Boltzmann equation in PET-MAD, on a structure that the potential relaxed and DFT didn't predicts that LiNSr (Pnma, #62) (temperature: 300) has an average κL at 300 K (MLIP, BTE) of 5.85 W/(m K), a MLIP-BTE lattice thermal conductivity κL in the best-conducting direction at 300 K of 8.73 W/(m K), a Boltzmann-transport lattice thermal conductivity κl along the poorest-conducting direction at 300 K from a machine-learned force field of 4.35 W/(m K), a lattice thermal conductivity anisotropy ratio κ_max/κ_min at 300 K (BTE, machine-learned potential) of 2.01, an average isotopically pure lattice thermal conductivity at 300 K (BTE, machine-learning potential) of 5.91 W/(m K) and a MLIP-BTE average phonon linewidth normalized by frequency at 300 K of 2.90 %. Boltzmann equation in PET-MAD, on a structure that the potential relaxed and DFT didn't gives MgO4Sc2 (Fd-3m, #227) (temperature: 300) an average κL at 300 K (MLIP, BTE) of 23.21 W/(m K), a MLIP-BTE lattice thermal conductivity κL in the best-conducting direction at 300 K of 23.21 W/(m K), a Boltzmann-transport lattice thermal conductivity κl along the poorest-conducting direction at 300 K from a machine-learned force field of 23.21 W/(m K), a lattice thermal conductivity anisotropy ratio κ_max/κ_min at 300 K (BTE, machine-learned potential) of 1.00, an average isotopically pure lattice thermal conductivity at 300 K (BTE, machine-learning potential) of 23.39 W/(m K) and a MLIP-BTE average phonon linewidth normalized by frequency at 300 K of 1.03 %. Boltzmann equation in PET-MAD, on a structure that the potential relaxed and DFT didn't predicts that GeMo2O8W (Cm, #8) (temperature: 300) has an average κL at 300 K (MLIP, BTE) of 14.95 W/(m K), a MLIP-BTE lattice thermal conductivity κL in the best-conducting direction at 300 K of 16.99 W/(m K), a Boltzmann-transport lattice thermal conductivity κl along the poorest-conducting direction at 300 K from a machine-learned force field of 11.42 W/(m K), a lattice thermal conductivity anisotropy ratio κ_max/κ_min at 300 K (BTE, machine-learned potential) of 1.49, an average isotopically pure lattice thermal conductivity at 300 K (BTE, machine-learning potential) of 15.30 W/(m K) and a MLIP-BTE average phonon linewidth normalized by frequency at 300 K of 0.84 %. Boltzmann equation in PET-OMat, on a structure that the potential relaxed and DFT didn't predicts that CdMnO4Sn (P4_122, #91) (temperature: 300, grain: 50) has an average κL at 300 K (MLIP, BTE) of 6.90 W/(m K), a MLIP-BTE lattice thermal conductivity κL in the best-conducting direction at 300 K of 8.03 W/(m K), a Boltzmann-transport lattice thermal conductivity κl along the poorest-conducting direction at 300 K from a machine-learned force field of 6.33 W/(m K), a lattice thermal conductivity anisotropy ratio κ_max/κ_min at 300 K (BTE, machine-learned potential) of 1.27, an average isotopically pure lattice thermal conductivity at 300 K (BTE, machine-learning potential) of 6.96 W/(m K) and a MLIP-BTE average phonon linewidth normalized by frequency at 300 K of 2.10 %. Boltzmann equation in PET-MAD, on a structure that the potential relaxed and DFT didn't predicts that AlAsSeZn (R3m, #160) (temperature: 300, grain: 20) has an average κL at 300 K (MLIP, BTE) of 18.52 W/(m K), a MLIP-BTE lattice thermal conductivity κL in the best-conducting direction at 300 K of 19.26 W/(m K), a Boltzmann-transport lattice thermal conductivity κl along the poorest-conducting direction at 300 K from a machine-learned force field of 17.04 W/(m K), a lattice thermal conductivity anisotropy ratio κ_max/κ_min at 300 K (BTE, machine-learned potential) of 1.13, an average isotopically pure lattice thermal conductivity at 300 K (BTE, machine-learning potential) of 19.26 W/(m K) and a MLIP-BTE average phonon linewidth normalized by frequency at 300 K of 0.72 %. Boltzmann equation in PET-OMat, on a structure that the potential relaxed and DFT didn't gives MgNiO2 (P4/mmm) (temperature: 300) an average κL at 300 K (MLIP, BTE) of 32.06 W/(m K), a MLIP-BTE lattice thermal conductivity κL in the best-conducting direction at 300 K of 32.80 W/(m K), a Boltzmann-transport lattice thermal conductivity κl along the poorest-conducting direction at 300 K from a machine-learned force field of 30.58 W/(m K), a lattice thermal conductivity anisotropy ratio κ_max/κ_min at 300 K (BTE, machine-learned potential) of 1.07, an average isotopically pure lattice thermal conductivity at 300 K (BTE, machine-learning potential) of 33.28 W/(m K) and a MLIP-BTE average phonon linewidth normalized by frequency at 300 K of 1.56 %. Boltzmann equation in PET-MAD, on a structure that the potential relaxed and DFT didn't gives CsHfO3Rb (C2/c, #15) (temperature: 300) an average κL at 300 K (MLIP, BTE) of 1.16 W/(m K), a MLIP-BTE lattice thermal conductivity κL in the best-conducting direction at 300 K of 1.84 W/(m K), a Boltzmann-transport lattice thermal conductivity κl along the poorest-conducting direction at 300 K from a machine-learned force field of 0.77 W/(m K), a lattice thermal conductivity anisotropy ratio κ_max/κ_min at 300 K (BTE, machine-learned potential) of 2.39, an average isotopically pure lattice thermal conductivity at 300 K (BTE, machine-learning potential) of 1.17 W/(m K) and a MLIP-BTE average phonon linewidth normalized by frequency at 300 K of 3.80 %. Boltzmann equation in PET-MAD, on a structure that the potential relaxed and DFT didn't predicts that BaCsO4V (P2_12_12_1, #19) (temperature: 300) has an average κL at 300 K (MLIP, BTE) of 0.70 W/(m K), a MLIP-BTE lattice thermal conductivity κL in the best-conducting direction at 300 K of 0.87 W/(m K), a Boltzmann-transport lattice thermal conductivity κl along the poorest-conducting direction at 300 K from a machine-learned force field of 0.57 W/(m K), a lattice thermal conductivity anisotropy ratio κ_max/κ_min at 300 K (BTE, machine-learned potential) of 1.51, an average isotopically pure lattice thermal conductivity at 300 K (BTE, machine-learning potential) of 0.71 W/(m K) and a MLIP-BTE average phonon linewidth normalized by frequency at 300 K of 5.54 %. Boltzmann equation in PET-OMat, on a structure that the potential relaxed and DFT didn't predicts that CuO2Pd (P4_2/mmc, #131) (temperature: 300) has an average κL at 300 K (MLIP, BTE) of 30.82 W/(m K), a MLIP-BTE lattice thermal conductivity κL in the best-conducting direction at 300 K of 34.73 W/(m K), a Boltzmann-transport lattice thermal conductivity κl along the poorest-conducting direction at 300 K from a machine-learned force field of 28.87 W/(m K), a lattice thermal conductivity anisotropy ratio κ_max/κ_min at 300 K (BTE, machine-learned potential) of 1.20, an average isotopically pure lattice thermal conductivity at 300 K (BTE, machine-learning potential) of 31.90 W/(m K) and a MLIP-BTE average phonon linewidth normalized by frequency at 300 K of 1.00 %. Boltzmann equation in PET-OMat, on a structure that the potential relaxed and DFT didn't gives PdV4O9 (P4/n) (temperature: 300) an average κL at 300 K (MLIP, BTE) of 8.27 W/(m K), a MLIP-BTE lattice thermal conductivity κL in the best-conducting direction at 300 K of 11.14 W/(m K), a Boltzmann-transport lattice thermal conductivity κl along the poorest-conducting direction at 300 K from a machine-learned force field of 6.83 W/(m K), a lattice thermal conductivity anisotropy ratio κ_max/κ_min at 300 K (BTE, machine-learned potential) of 1.63, an average isotopically pure lattice thermal conductivity at 300 K (BTE, machine-learning potential) of 8.35 W/(m K) and a MLIP-BTE average phonon linewidth normalized by frequency at 300 K of 2.41 %. Boltzmann equation in PET-MAD, on a structure that the potential relaxed and DFT didn't predicts that 2H delafossite copper indium oxide (temperature: 300, grain: 50) has an average κL at 300 K (MLIP, BTE) of 19.05 W/(m K), a MLIP-BTE lattice thermal conductivity κL in the best-conducting direction at 300 K of 26.38 W/(m K), a Boltzmann-transport lattice thermal conductivity κl along the poorest-conducting direction at 300 K from a machine-learned force field of 15.39 W/(m K), a lattice thermal conductivity anisotropy ratio κ_max/κ_min at 300 K (BTE, machine-learned potential) of 1.71, an average isotopically pure lattice thermal conductivity at 300 K (BTE, machine-learning potential) of 19.56 W/(m K) and a MLIP-BTE average phonon linewidth normalized by frequency at 300 K of 1.38 %. Boltzmann equation in PET-MAD, on a structure that the potential relaxed and DFT didn't predicts that CdHgMg2S4 (P-4m2, #115) (temperature: 300) has an average κL at 300 K (MLIP, BTE) of 3.70 W/(m K), an average isotopically pure lattice thermal conductivity at 300 K (BTE, machine-learning potential) of 3.79 W/(m K), a MLIP-BTE average phonon linewidth normalized by frequency at 300 K of 2.57 %, a proportion of lattice thermal conductivity due to interband phonon tunnelling at 300 K (Boltzmann transport, machine-learned interatomic potential) of 3.16 %, a 4-phonon scattering normalised by total scattering for heat-transporting modes at 300 K (phonon Boltzmann equation, MLFF) of 15.5 % and a phonon mean free path at 50% cumulative lattice thermal conductivity at 300 K (BTE, machine-learning potential) of 14.7 nm. Boltzmann equation in PET-MAD, on a structure that the potential relaxed and DFT didn't gives Ag3TaTe4 (P-43m, #215) (temperature: 300) an average κL at 300 K (MLIP, BTE) of 0.70 W/(m K), a MLIP-BTE lattice thermal conductivity κL in the best-conducting direction at 300 K of 0.70 W/(m K), a Boltzmann-transport lattice thermal conductivity κl along the poorest-conducting direction at 300 K from a machine-learned force field of 0.70 W/(m K), a lattice thermal conductivity anisotropy ratio κ_max/κ_min at 300 K (BTE, machine-learned potential) of 1.00, an average isotopically pure lattice thermal conductivity at 300 K (BTE, machine-learning potential) of 0.70 W/(m K) and a MLIP-BTE average phonon linewidth normalized by frequency at 300 K of 4.92 %. Boltzmann equation in PET-OMat, on a structure that the potential relaxed and DFT didn't gives AlMoO3 (P63/mmc) (temperature: 300) (remark: without scattering by spins) an average κL at 300 K (MLIP, BTE) of 55.28 W/(m K), a MLIP-BTE lattice thermal conductivity κL in the best-conducting direction at 300 K of 63.66 W/(m K), a Boltzmann-transport lattice thermal conductivity κl along the poorest-conducting direction at 300 K from a machine-learned force field of 38.52 W/(m K), a lattice thermal conductivity anisotropy ratio κ_max/κ_min at 300 K (BTE, machine-learned potential) of 1.65, an average isotopically pure lattice thermal conductivity at 300 K (BTE, machine-learning potential) of 59.23 W/(m K) and a BTE-calculated a-axis lattice thermal conductivity κL at T = 300 K using a machine learning potential (MLP) of 63.66 W/(m K). Boltzmann equation in PET-MAD, on a structure that the potential relaxed and DFT didn't gives lithium zinc vanadate (R-3, #148) (temperature: 300) an average κL at 300 K (MLIP, BTE) of 4.00 W/(m K), a MLIP-BTE lattice thermal conductivity κL in the best-conducting direction at 300 K of 4.43 W/(m K), a Boltzmann-transport lattice thermal conductivity κl along the poorest-conducting direction at 300 K from a machine-learned force field of 3.78 W/(m K), a lattice thermal conductivity anisotropy ratio κ_max/κ_min at 300 K (BTE, machine-learned potential) of 1.17, an average isotopically pure lattice thermal conductivity at 300 K (BTE, machine-learning potential) of 4.03 W/(m K) and a MLIP-BTE average phonon linewidth normalized by frequency at 300 K of 1.83 %. Boltzmann equation in PET-MAD, on a structure that the potential relaxed and DFT didn't predicts that AsCaHgSbSr (Cmc2_1, #36) (temperature: 300) has an average κL at 300 K (MLIP, BTE) of 1.00 W/(m K), a MLIP-BTE lattice thermal conductivity κL in the best-conducting direction at 300 K of 1.37 W/(m K), a Boltzmann-transport lattice thermal conductivity κl along the poorest-conducting direction at 300 K from a machine-learned force field of 0.76 W/(m K), a lattice thermal conductivity anisotropy ratio κ_max/κ_min at 300 K (BTE, machine-learned potential) of 1.79, an average isotopically pure lattice thermal conductivity at 300 K (BTE, machine-learning potential) of 1.01 W/(m K) and a MLIP-BTE average phonon linewidth normalized by frequency at 300 K of 3.02 %. Boltzmann equation in PET-MAD, on a structure that the potential relaxed and DFT didn't gives MgMo3O8Pt (P6_3mc, #186) (temperature: 300) an average κL at 300 K (MLIP, BTE) of 12.76 W/(m K), a MLIP-BTE lattice thermal conductivity κL in the best-conducting direction at 300 K of 13.88 W/(m K), a Boltzmann-transport lattice thermal conductivity κl along the poorest-conducting direction at 300 K from a machine-learned force field of 10.54 W/(m K), a lattice thermal conductivity anisotropy ratio κ_max/κ_min at 300 K (BTE, machine-learned potential) of 1.32, an average isotopically pure lattice thermal conductivity at 300 K (BTE, machine-learning potential) of 12.95 W/(m K) and a MLIP-BTE average phonon linewidth normalized by frequency at 300 K of 1.19 %. Boltzmann equation in PET-OMat, on a structure that the potential relaxed and DFT didn't predicts that GeMnO6Pt2 (P2/m, #10) (temperature: 300) has an average κL at 300 K (MLIP, BTE) of 15.34 W/(m K), a MLIP-BTE lattice thermal conductivity κL in the best-conducting direction at 300 K of 16.83 W/(m K), a Boltzmann-transport lattice thermal conductivity κl along the poorest-conducting direction at 300 K from a machine-learned force field of 13.02 W/(m K), a lattice thermal conductivity anisotropy ratio κ_max/κ_min at 300 K (BTE, machine-learned potential) of 1.29, an average isotopically pure lattice thermal conductivity at 300 K (BTE, machine-learning potential) of 15.44 W/(m K) and a MLIP-BTE average phonon linewidth normalized by frequency at 300 K of 1.54 %. Boltzmann equation in PET-MAD, on a structure that the potential relaxed and DFT didn't predicts that ordered MgSe0.5S0.5 (P3m1, #156) (temperature: 300) has an average κL at 300 K (MLIP, BTE) of 18.98 W/(m K), a MLIP-BTE lattice thermal conductivity κL in the best-conducting direction at 300 K of 21.03 W/(m K), a Boltzmann-transport lattice thermal conductivity κl along the poorest-conducting direction at 300 K from a machine-learned force field of 14.89 W/(m K), a lattice thermal conductivity anisotropy ratio κ_max/κ_min at 300 K (BTE, machine-learned potential) of 1.41, an average isotopically pure lattice thermal conductivity at 300 K (BTE, machine-learning potential) of 20.30 W/(m K) and a MLIP-BTE average phonon linewidth normalized by frequency at 300 K of 0.72 %. Boltzmann equation in PET-MAD, on a structure that the potential relaxed and DFT didn't predicts that N6Re2WZr (Amm2, #38) (temperature: 300) has an average κL at 300 K (MLIP, BTE) of 37.10 W/(m K), a MLIP-BTE lattice thermal conductivity κL in the best-conducting direction at 300 K of 46.13 W/(m K), a Boltzmann-transport lattice thermal conductivity κl along the poorest-conducting direction at 300 K from a machine-learned force field of 19.37 W/(m K), a lattice thermal conductivity anisotropy ratio κ_max/κ_min at 300 K (BTE, machine-learned potential) of 2.38, an average isotopically pure lattice thermal conductivity at 300 K (BTE, machine-learning potential) of 39.25 W/(m K) and a MLIP-BTE average phonon linewidth normalized by frequency at 300 K of 0.32 %. Boltzmann equation in PET-OMat, on a structure that the potential relaxed and DFT didn't predicts that Ni6MnO8 (Fm-3m) (temperature: 300) has an average κL at 300 K (MLIP, BTE) of 13.18 W/(m K), a MLIP-BTE lattice thermal conductivity κL in the best-conducting direction at 300 K of 13.18 W/(m K), a Boltzmann-transport lattice thermal conductivity κl along the poorest-conducting direction at 300 K from a machine-learned force field of 13.18 W/(m K), a lattice thermal conductivity anisotropy ratio κ_max/κ_min at 300 K (BTE, machine-learned potential) of 1.00, an average isotopically pure lattice thermal conductivity at 300 K (BTE, machine-learning potential) of 13.37 W/(m K) and a MLIP-BTE average phonon linewidth normalized by frequency at 300 K of 2.15 %. Boltzmann equation in PET-MAD, on a structure that the potential relaxed and DFT didn't predicts that NaBiTeSe (R3m) (temperature: 300) has an average κL at 300 K (MLIP, BTE) of 1.15 W/(m K), a MLIP-BTE lattice thermal conductivity κL in the best-conducting direction at 300 K of 1.37 W/(m K), a Boltzmann-transport lattice thermal conductivity κl along the poorest-conducting direction at 300 K from a machine-learned force field of 0.73 W/(m K), a lattice thermal conductivity anisotropy ratio κ_max/κ_min at 300 K (BTE, machine-learned potential) of 1.87, an average isotopically pure lattice thermal conductivity at 300 K (BTE, machine-learning potential) of 1.16 W/(m K) and a MLIP-BTE average phonon linewidth normalized by frequency at 300 K of 5.81 %. Boltzmann equation in PET-MAD, on a structure that the potential relaxed and DFT didn't gives aluminum(III) oxide (C2/m, #12) (temperature: 300) an average κL at 300 K (MLIP, BTE) of 36.18 W/(m K), a MLIP-BTE lattice thermal conductivity κL in the best-conducting direction at 300 K of 45.55 W/(m K), a Boltzmann-transport lattice thermal conductivity κl along the poorest-conducting direction at 300 K from a machine-learned force field of 25.64 W/(m K), a lattice thermal conductivity anisotropy ratio κ_max/κ_min at 300 K (BTE, machine-learned potential) of 1.78, an average isotopically pure lattice thermal conductivity at 300 K (BTE, machine-learning potential) of 36.24 W/(m K) and a MLIP-BTE average phonon linewidth normalized by frequency at 300 K of 0.73 %. Experiment gives Al2O3 (α, R-3c) a thermal conductivity of 36 W/(m K) (298 K, dense). Boltzmann equation in PET-MAD, on a structure that the potential relaxed and DFT didn't gives Cu2O11Ta4 (C2/c, #15) (temperature: 300) an average κL at 300 K (MLIP, BTE) of 1.67 W/(m K), a MLIP-BTE lattice thermal conductivity κL in the best-conducting direction at 300 K of 2.17 W/(m K), a Boltzmann-transport lattice thermal conductivity κl along the poorest-conducting direction at 300 K from a machine-learned force field of 1.37 W/(m K), a lattice thermal conductivity anisotropy ratio κ_max/κ_min at 300 K (BTE, machine-learned potential) of 1.59, an average isotopically pure lattice thermal conductivity at 300 K (BTE, machine-learning potential) of 1.68 W/(m K) and a MLIP-BTE average phonon linewidth normalized by frequency at 300 K of 5.09 %.